First-principles data

We ran r²SCAN+rVV10 on C11H7Cl2NS (P2_1, #4) and found that its hull distance is 286 meV per atom, its atomization energy per atom is 5.07 eV per atom and its crystal density is 1.67 g/cm3.
We ran r2SCAN meta-GGA on CaBi2B4O10 (P-1, #2) and found that its bandgap pressure coefficient αP is -23.4 meV/GPa, its calculated ∂Eg/∂(ln V) is 1.43 eV, its calculated rate of change of the minimum vertical gap with the natural logarithm of volume is 0.73 eV and its bulk modulus (K) is 61.2 GPa.